Simulation summary

Compound, Space group, Functional, Result
orthorhombic TlRuOsO6, Ima2, r²SCAN, shortest Os–O bond length 1.84 angstrom; shortest Ru–O bond length 1.88 angstrom; shortest Tl–O bond length 2.79 angstrom
tetragonal CaY3Ru2, P4/mmm, r²SCAN, shortest Y–Ru bond length 2.88 angstrom; dNN(Ca–Ca) 3.44 angstrom
tetragonal Sc2HfP2, P4/mbm, r²SCAN, shortest Sc–P bond length 2.65 angstrom; shortest Hf–P bond length 2.67 angstrom
V3Au2, I4/mmm, r²SCAN, dNN(V–V) 2.59 angstrom; shortest V–Au bond length 2.72 angstrom
orthorhombic W6B4C, Pbam, r²SCAN, dNN(B–B) 1.87 angstrom; shortest W–C bond length 2.08 angstrom; shortest W–B bond length 2.31 angstrom
orthorhombic MgTeO3, Pnma, r²SCAN, shortest Te–O bond length 1.90 angstrom; shortest Mg–O bond length 2.11 angstrom
monoclinic Fr2Li2P2Se6, C2/m, r²SCAN+rVV10, shortest P–Se bond length 2.19 angstrom; shortest Li–Se bond length 2.58 angstrom; shortest Fr–Se bond length 3.76 angstrom
CoAgAl2, P4/mmm, r²SCAN, shortest Co–Al bond length 2.46 angstrom; shortest Ag–Al bond length 2.82 angstrom
tetragonal Hf2Ni9Te, P4/mmm, r²SCAN, dNN(Ni–Ni) 2.60 angstrom; shortest Hf–Ni bond length 2.61 angstrom; shortest Ni–Te bond length 2.61 angstrom
TlCaIO6, P-31c, r²SCAN, shortest I–O bond length 1.89 angstrom; shortest Tl–O bond length 2.25 angstrom; shortest Ca–O bond length 2.40 angstrom
hexagonal Sc2MnFe3, P6_3/mmc, r²SCAN, dNN(Fe–Fe) 2.44 angstrom; shortest Mn–Fe bond length 2.54 angstrom; shortest Sc–Fe bond length 2.93 angstrom
orthorhombic LaTh3N4, Cmmm, r²SCAN, shortest Th–N bond length 2.51 angstrom; shortest La–N bond length 2.68 angstrom
monoclinic K2BiInS4, P2/m, r²SCAN+rVV10, shortest In–S bond length 2.68 angstrom; shortest Bi–S bond length 2.81 angstrom; shortest K–S bond length 3.10 angstrom
monoclinic Na3NpSb2Se6, C2/m, r²SCAN+rVV10, shortest Sb–Se bond length 2.89 angstrom; shortest Np–Se bond length 2.93 angstrom; shortest Na–Se bond length 2.96 angstrom
K2PbSi4O10, P-1, r²SCAN, shortest Si–O bond length 1.57 angstrom; shortest Pb–O bond length 2.29 angstrom; shortest K–O bond length 2.60 angstrom
tetragonal Co4NiIr4, I4/mmm, r²SCAN, dNN(Co–Co) 2.52 angstrom; shortest Ni–Ir bond length 2.58 angstrom